Calculated properties

## I3ClF12 in Cm
LDA results
hole mass (harmonic mean over directions): 1.724 m_e